Computed values

Crystal; Space group; Case; Method; Result
tetragonal Ca5La; P4/mmm, #123; -; r2SCAN meta-GGA; states at the Fermi level 1.10 per eV per atom
Ni5RuRh6; Cmmm; -; r2SCAN meta-GGA; "nearest neighbours (Ni–Rh) 2.58 Å; nearest neighbours (Ru–Rh) 2.61 Å"
C6H18I2N2; P21/c; -; r2SCAN+rVV10; formation energy -0.28 eV/atom
orthorhombic V4Rh3Ir; Pmc21, #26; -; r2SCAN meta-GGA; "states at the Fermi level per eV per atom of its element (V 3d) 0.60; states at the Fermi level per eV per atom of its element (Rh 4d) 0.16; states at the Fermi level per eV per atom of its element (Ir 5d) 0.13"
monoclinic VP2O7; P21, #4; -; r2SCAN+U; "bulk over shear modulus 1.69; longitudinal sound speed 6.53 km/s; transverse sound speed 3.75 km/s; mean sound speed 4.17 km/s; Debye temperature 533 K; minimum lattice thermal conductivity 1.4 W/(m K)"
orthorhombic Mg5Rh6Te; Cmmm, #65; -; r2SCAN meta-GGA; "plasma frequency 4.30 eV; rms Fermi velocity 6.66 ×10⁵ m/s; resistivity times mean free path 19.1 ×10⁻¹⁶ Ω m²; lowest plasma frequency 4.10 eV; highest plasma frequency 4.42 eV; resistivity times mean free path along best axis 17.2 ×10⁻¹⁶ Ω m²"
Ba3Sb2; P-3m1; -; r2SCAN+rVV10; "mean Bader basin volume (Ba) 32.6 Å³; mean Bader basin volume (Sb) 61.0 Å³"
hexagonal La6ZnSn2; P-62m, #189; 119Sn Mössbauer spectrum; r2SCAN meta-GGA; "isomer shift against CaSnO3 or SnO2 (Sn) 1.84 mm/s; quadrupole splitting (Sn) 0.11 mm/s; field gradient Vzz (Sn) -1.33 ×10²¹ V/m²; field gradient's asymmetry (Sn) 0.00"